DFT results

ωB97M-V//PBE0-D3(BJ) run on gaseous FeBr (remark: a ground state's spin is unsure) finished: ground-state spin multiplicity = 4
optB88-vdW//r²SCAN+rVV10 run on SiOCH model surface of methylated a-SiO2 (2.8 Si-CH3/nm², 1.4 OH/nm²), reaction C4H10O3P* + H* → BuPO3H2 at a full inhibitor layer of butylphosphonic acid (bound by BuPO3H2 + OH* → PC4H10O3* + H2O; 0.7 per nm²), lateral cell area: 1.45 nm² (remark: r2SCAN+rVV10 missed its lab check on layers' densities and losses; a lower path may exist; one patch of a glass that a learned potential made; the products lie above the transition state; the saddle may be that of another motion; the slab may have a lower form) finished: activation energy barrier = 1.29 eV
HSE06 run on oxygen interstitial (O_i) in amorphous Ga-Zn oxide with Ga:Zn = 2:1, site that at defect charge 0 hosts a peroxo group, with two O–Ga bonds of 2.06 and 2.22 Å from one O and two of 1.95 and 2.08 Å from the other (remark: a learned potential made the glass; not checked against measurements, and a related check on crystals missed; the RPA puts such levels lower in energy; one site in one model) finished: (0/2-) transition level below the conduction band = 1.41 eV
r²SCAN with semicore states run on amorphous In-Ga-Zn oxide (In:Ga:Zn = 2:2:1), Ga atom (bonded to 4 O at 1.81 to 1.88 Å), defect-free, quenched sample 3 (remark: such values missed their lab check; a learned potential made the glass) finished: ⁷¹Ga QCC (C_Q) = -23.5 MHz
HSE06 run on baddeleyite-type hafnium(IV) oxide, Tc-on-Hf substitution, μ_tot(q = +2) = 1 μB, μ_tot(q = +1) = 2 μB finished: (2+/1+) double donor level above the valence band = 1.03 eV, (2+/1+) double donor level below the conduction band = 4.69 eV
PBEsol + Boltzmann transport run on hcp-Ru(10-10) with post-deposition-annealed O, 4.3 atoms/nm² placed at random, mean of 2 samples, cut with its top layer 0.78 Å above the next, 92 Å² surface cell (remark: the same calculation in r2SCAN missed its lab check) finished: non-specularity 1 − p of electron scattering (0 if specular) = 0.831, one surface's contribution to (ρ − ρ0)d in a thick film, averaged over all current directions = 5.63 μΩ cm nm, Δρ·d per surface, thick-film limit, I ∥ [1-210] = 7.42 μΩ cm nm, Δρ·d per surface, thick-film limit, I ∥ [0001] = 3.85 μΩ cm nm
r²SCAN+rVV10//rev-vdW-DF2 run on SiCl3OCH3(ads) on TaSi2(10-12) with Si termination (remark: the same calculation in rev-vdW-DF2 missed its lab check on binding energies) finished: ΔG_ads (harmonic approximation, 200 °C, 10 Pa) = 0.77 eV, ΔG_ads (harmonic approximation, 300 °C, 10 Pa) = 1.03 eV, ΔG_ads (harmonic approximation, 400 °C, 10 Pa) = 1.28 eV
transition-state theory on rev-vdW-DF2//r²SCAN+rVV10 run on TiN(111) covered by a complete O layer continuing the N sublattice, with H on one third of the O atoms, TiCl4 adsorbed, lateral cell area: 0.93 nm² (remark: not checked against measurements) finished: Arrhenius activation energy for molecular desorption (250 °C) = 0.69 eV, log10 of the molecular desorption rate constant in s⁻¹ at 150 °C = 9.6, log10 of the molecular desorption rate constant in s⁻¹ at 250 °C = 11.1, log10 of the molecular desorption rate constant in s⁻¹ at 350 °C = 12.2, log10 of the molecular desorption rate constant in s⁻¹ at 450 °C = 12.9
rev-vdW-DF2 run on the reaction W(CH3C(CH2)(CH3)N)((CH3)3CN)(N(CH3)2)2* → W((CH3)3CN)(N(CH3)2)2* + CH3C(CH2)(CH3)N* on W(110) (remark: this method missed its lab check; no saddle, as the path falls straight to the products) finished: barrier along the proposed path, relative to the adsorbed reactant = 0.30 eV
r²SCAN+rVV10 run on amorphous silicon oxycarbide with 9% C and no H (modelled as Si42C10O64), reaction Si-C + H2O → Si-OH + H-C of one molecule with one Si-C bond, at one 1.98 Å bond picked for a low product, with the attacked Si bonded to 3 O and 1 C, and the leaving C to 4 Si at angles of 108°, 108° and 120° to the bond, with the molecule beside it, before it reacts (remark: the glass is a bond-switching model; other bonds change too) finished: interatomic distance from the attacked Si center to the leaving-group C = 1.98 Å, distance from the molecule-derived O to the attacked Si site = 4.92 Å, interatomic distance between the reacting molecule's O and the migrating H = 0.98 Å, C(leaving)–H(transferred) distance = 5.19 Å
r²SCAN+rVV10 run on AlN(10-10) clean surface, reaction NH3(g) → NH2* + H* (dissociative adsorption; NH2 goes to the Al atom and H to the N atom) at two bonded surface atoms (bare Al and bare N), 1.23 nm² slab cell finished: bond distance of the new N-Al bond in the product state = 1.80 Å, bond distance of the new H-N bond in the product state = 1.02 Å
harmonic transition-state theory on RPBE//rev-vdW-DF2 run on elementary step H2O* + Cl* → HCl* + OH* on hexagonal MoSi2(10-11) with Si termination finished: log10 of the forward rate constant in s⁻¹ at 200 °C, per site at unit coverages = 8.1, log10 of the forward rate constant in s⁻¹ at 300 °C, per site at unit coverages = 8.8, log10 of the forward rate constant in s⁻¹ at 400 °C, per site at unit coverages = 9.3, log10 of the reverse rate coefficient in s⁻¹ per surface site at 300 °C, for unit coverages of the reacting species = 8.6
HSE06 run on wurtzite GaN (P63mc), Mn on Ga's site, charge +2, spin 1, about C3v symmetry, nucleus: Ga with 4 N at 1.92 to 2.05 Å, 3.21 Å from the atom with the most spin, mean of 9 alike (remark: the isotropic part lacks core polarization) finished: principal value of A(⁶⁹Ga) closest to zero = 24.3 MHz, middle principal value of A(⁶⁹Ga) by magnitude = 24.5 MHz, principal value of A(⁶⁹Ga) with the greatest magnitude = 29.7 MHz
LAK on r²SCAN geometries run on Si3Ge (P-4m2) doped with bismuth to 2.5×10²⁰ cm⁻³ (0.694% of the silicon sites), ordered alloy, periodic array of neutral dopants, site beside 2 Si and 2 Ge, at the undoped r2SCAN lattice, site symmetry mm2, no spin-orbit coupling (remark: the same calculation in HSE06 missed its lab check; another form is close in energy, and other methods may prefer it) finished: cc component of the optical mass tensor for undoped host bands rigidly filled to the same electron density = 0.359 m_0, optical effective mass for E ⊥ c (pure host, rigid bands, equal electron count) = 0.515 m_0
r²SCAN run on 4H-carborundum, Fe-on-Si substitution, ground-state structure at each charge state q (remark: the spin is unsure; not checked against measurements) finished: relaxation volume for q = +1, EF at the VBM = 1.7 Å^3, relaxation volume in charge state +1 with the Fermi level at the conduction band minimum = 2.0 Å^3, strain derivative of the defect formation energy, dE_f/dε, for biaxial tension in the (001) plane, q = +1, EF at the VBM = -11 meV/%, strain coefficient of the formation energy for uniaxial stress along [100], tension positive, charge state q = +1, EF = VBM = -4 meV/%
scalar-relativistic r²SCAN run on pair of neutral Cu and Br atoms in vacuum, positive sign corresponds to δ+ on Br, lowest electronic state obtained finished: dipole at 2 Å internuclear separation = -3.79 D
PBE0-D3(BJ)/SMD//B3LYP-D4 run on transformation of CH3C(O)OOH plus Si(OH)2(SiH3)2 into CH3COOH plus Si(OH)2(SiH3)(OSiH3) under aqueous conditions, 1 mol dm⁻³ in pure water, undissociated forms, no explicit solvent (remark: checked against only a few measurements) finished: ΔG of reaction (25 °C) = -520.1 kJ mol⁻¹
LAK on r²SCAN geometries run on amorphous 10:1:1 indium-gallium-zinc oxide, O atom (bonded to 4 In; 3.99 Å from the defect) at interstitial H (charge -1; as H on metal; nearest metals Zn at 1.8 Å, In at 2.0 Å, In at 2.1 Å, Zn at 3.2 Å and In at 3.3 Å) (remark: such values missed their lab check; a learned potential made the glass; usually not the lowest form at this charge) finished: ¹⁷O quadrupolar coupling constant C_Q = -0.83 MHz
r²SCAN+rVV10 on rescaled rev-vdW-DF2 geometries run on Ni_Si in NiSi2(111) (Si-terminated, top-plane site), structural relaxation displaces nickel from the site (remark: the same calculation in rev-vdW-DF2 missed its lab check on pure metals) finished: energy of substituting an atom from ferromagnetic solid nickel for silicon, with the removed atom going to solid silicon = 0.77 eV, segregation energy E_seg with respect to the same type of site at a depth of 4.6 Å (negative if this site is favoured) = 1.11 eV
optB88-vdW//r²SCAN+rVV10 run on amorphous Si3N4 with 4.3 NH2 and 4.3 NH per nm², reaction [CH3O3S]* + Hf(NMe2)4 → NMe2* + [CH3O3S]Hf(NMe2)3 (Hf(NMe2)4 = tetrakis(dimethylamido)hafnium) at a full inhibitor layer of methanesulfonic acid (bound by MeSO3H + NH2* → CH3SO3* + NH3; 3.4 per nm²), 1.16 nm² cell (remark: not checked against measurements; its edge-sharing tetrahedra may be unusually reactive; one patch of a glass that a learned potential made; the slab has a lower form) finished: ΔE, separated reactants → adsorbed products = -1.48 eV, reaction energy including product desorption, relative to the separated reactants = -0.39 eV
r²SCAN+rVV10 run on adsorbed SiCl4 on clean anatase-TiO2(101), associative (non-dissociative) adsorption at 0.86 nm⁻² (remark: at best metastable, as a reacted form is lower in r2SCAN+rVV10) finished: net charge of the adsorbed species by Bader partitioning = 0.04 e, ΔE_vac on adsorption = -0.39 eV
optB88-vdW//PBE0-D3(BJ) run on gas-phase reaction P(CH3)3 → P(CH3)2 + CH3 finished: molar enthalpy of reaction at 298 K = 294.5 kJ mol⁻¹
ωB97M-V//r²SCAN+rVV10 run on hydroxylated monoclinic ZrO2(-111) with 4.5 bridging OH/nm², reaction O-Zr(NMe2)3* + H2O → O-Zr(NMe2)2(OH)* + HNMe2 (co-reactant's ligand exchange; following O-H* + Zr(NMe2)4 → O-Zr(NMe2)3* + HNMe2; the grafted Zr is bonded to two O of the surface), 1.33 nm² slab cell (remark: r2SCAN+rVV10 missed its lab check on barriers; a higher saddle may lie on the way; the barrier may be largely the molecule's release from another site) finished: forward reaction barrier from the adsorbed state = 1.33 eV, relative energy of the transition state (zero = separated reactants) = 0.08 eV, reverse barrier from the adsorbed products = 1.08 eV
transition-state theory on r²SCAN+rVV10 run on amorphous Al2SiO5, reaction Si-O + NH3 → Si-NH2 + H-O of one molecule with one Si-O bond, at one 1.66 Å bond picked as typical, with the attacked Si bonded to 4 O, and the leaving O to 1 Si and 2 Al at angles of 106° and 116° to the bond (remark: not checked against measurements; a learned potential made the glass; other bonds change too; includes the molecule's move from another atom, where it may react more easily; the attacked bond doesn't fully break; no tunnelling or back reaction) finished: log10 of the frequency factor in s⁻¹ at 25 °C, zero-point term included = 14.8, log10 of the frequency factor in s⁻¹ at 400 °C, zero-point term included = 14.0, log10 of the frequency factor in s⁻¹ at 900 °C, zero-point term included = 13.8